Computed values

| formula | system | functional | remark | result |
|---|---|---|---|---|
| cyclo[C(CH₃)CCCHCH(O)](ads) on Ir(100) | - | RPBE//rev-vdW-DF2 | the same calculation in rev-vdW-DF2 missed its lab check | formation energy referenced to gas-phase CH₄, H₂O and H₂ 8.38 eV |
| C interstitial near the SiO₂/4H-SiC(112̄0) interface | 2.5 Å into the amorphous SiO2 from interface 2, bonded to 2 O + 1 Si at charge +2, bonded to 2 O + 1 Si at charge -2, Fermi level at the VBM of 4H-SiC, against graphite | hybrid DFT (HSE06) | one site in one model; includes a wider rearrangement of the stack; its rebonding leaves an atom further out short of a bond; not checked against measurements | E_f (q = -1) 5.81 eV; E_f (q = -2) 8.93 eV |
| H adatom on acetylacetonate-covered Ru(101̄5) (2.4 ligands nm⁻²) | 1.69 nm² cell, acac: acetylacetonate | RPBE//rev-vdW-DF2 | the same calculation in rev-vdW-DF2 missed its lab check on clean surfaces | formation energy referenced to gas-phase H₂ -0.41 eV |
| CH₂(ads) on CoSi₂(111) (Si-term., 5.4 CH₃/nm² preadsorbed) | periodic surface cell of 1.12 square nanometres | RPBE//rev-vdW-DF2 | the same calculation in rev-vdW-DF2 missed its lab check on clean surfaces; the surface itself rearranges | formation energy w.r.t. CH₄(g) + H₂(g) 1.26 eV; weakening of adsorption relative to the clean surface (positive if weaker) 0.08 eV |